Q: What does r2SCAN+rVV10 give for LaSF(001) with a NbGa3(001) overlayer?
A: The shortest nearest-neighbor distance across the interface is 2.64 angstrom and the interfacial dipole is -0.225 eV.

Task: estimate the r2SCAN+rVV10 result for AlF3(01-12) with an Ag(111) overlayer.
Answer: shortest nearest-neighbor distance across the interface 2.56 angstrom and interfacial dipole -0.127 eV

Task: estimate the r2SCAN+rVV10 result for 4H SiC(0001)A with a ZrS2(0001) overlayer.
Answer: shortest nearest-neighbor distance across the interface 2.30 angstrom

Q: What does r2SCAN+rVV10 give for CaO(100) with a LaSn3(100) overlayer?
A: The shortest nearest-neighbor distance across the interface is 2.58 angstrom and the interfacial dipole is 1.58 eV.